First-principles data

compound; symmetry; theory; remark; Pugh's ratio B/G; longitudinal wave velocity [km s⁻¹]; v_t [km s⁻¹]; average sound velocity [km s⁻¹]; Debye temp. [K]; minimum lattice thermal conductivity κ_min [W/m·K]
BaMg2InGe; No. 107; DFT (r2SCAN); metallic, and in good metals electrons carry most of the heat; 1.29; 4.35; 2.69; 2.96; 293; 0.60
apatite-type Eu5(PO4)3Cl; -; DFT (r2SCAN); -; 1.90; 4.73; 2.63; 2.93; 358; 0.94
Co2HfSi; Cmcm; DFT (r2SCAN); -; 1.52; 5.73; 3.39; 3.76; 470; 1.2
Sc6SeO12; No. 148; DFT (r2SCAN); -; 2.12; 8.33; 4.48; 5.00; 671; 2.0
Ti2Ni2Rh; P4/mbm; DFT (r2SCAN); metallic, and in good metals electrons carry most of the heat; 3.12; 5.94; 2.81; 3.16; 398; 1.1
(NH4)2SrFe(CN)6; No. 14; r2SCAN+rVV10; -; 3.26; 5.12; 2.39; 2.69; 347; 1.0
La8SiTe4S3; R-3m; r2SCAN+rVV10; metallic, and in good metals electrons carry most of the heat; 1.84; 4.39; 2.47; 2.75; 263; 0.54
BaPd3; No. 166; DFT (r2SCAN); metallic, and in good metals electrons carry most of the heat; 3.14; 3.78; 1.79; 2.01; 219; 0.55
Li5ReO6; C2/m; DFT (r2SCAN); -; 1.35; 6.02; 3.68; 4.06; 591; 1.8
ZnInGaTe4; No. 82; r2SCAN+rVV10; -; 1.76; 3.28; 1.87; 2.07; 195; 0.39
SrRhP; No. 198; DFT (r2SCAN); metallic, and in good metals electrons carry most of the heat; 3.32; 4.80; 2.23; 2.51; 270; 0.67
Sr2CuRuO6; No. 8; DFT (r2SCAN); -; 2.83; 5.96; 2.92; 3.28; 428; 1.3